Computed values

Within r2SCAN+rVV10, tetragonal potassium azide [I4/mcm, tetragonal] is found to have a crystallographic density Dx of 2.13 g/cm³, a decomposition energy (negative if stable) of -36 meV per atom and a cohesive energy (E_coh) of 4.07 eV per atom. In the lab, KN3 (I4/mcm) shows a density of 2.038 g/cm³. A (111) slab of Ca3Pd7Si4 [C2/m, monoclinic] was studied in r2SCAN, where its vacuum work function equals 3.72 eV. Sr2MgGa3 [Cm, monoclinic] was studied in r2SCAN, where its net magnetization equals 0.00 μ_B/atom. A (221) slab of FeAl6 [Cmcm, orthorhombic] (ISPIN = 1) was studied in r2SCAN, where its vacuum work function equals 4.41 eV.